{"compound": "BaDy2NiO5", "space_group": "Immm", "method": "SOGGA", "electronic density of states near the Fermi level (within about 0.2 eV) [states/eV per atom]": 1.509, "electron spin polarization in an energy window around EF [%]": -94.04, "largest single-site spin moment (m_max) [μ_B]": 4.800}
{"compound": "ZrNaRb₂OF₅", "space_group": "I4mm, #107", "system": "neutral sodium on the rubidium site (NaRb), 30-atom cell, from the pure elements", "method": "HSE", "E_f [eV]": 0.5}